First-principles data

ωB97X-D3(BJ) predicts that the product complex of the gas-phase ligand exchange PtCl2(CO)2 + Ga(CH3)3 → Pt(CH3)Cl(CO)2 + Ga(CH3)2Cl (singlet) has a Pt–Cl separation for the bond that undergoes scission in the reaction of 3.29 Å, a Mayer bond order (MBO) of the Pt–Cl bond cleaved during the reaction of 0.11, a Ga–C separation for the bond that undergoes scission in the reaction of 4.13 Å, a Mayer bond order (MBO) of the Ga–C bond cleaved during the reaction of 0.00, a d(Pt–C) for the bond formed by the reaction of 2.07 Å and a Mayer bond order of the Pt–C bond formed in the reaction of 0.91.